{"formula": "bare Co(0001) slab", "case": "surface Co atom (bonded to H and 9 Co, and to C of the adsorbate; level with the adsorbate-free surface's top heavy atom) beside the adsorbed product of the step NMe2* → MeN=CH2* + H* (earlier: NMe2 is adsorbed alone), surface concentration Γ = 1.19 nm⁻²", "xc": "r²SCAN+rVV10", "remark": "the product may have lower forms", "Co–H bond length [Å]": 1.77, "smallest bonded Co–Co distance [Å]": 2.39, "Co-Co bond length (max) [Å]": 2.63, "surface–adsorbate Co–C bond length [Å]": 2.12}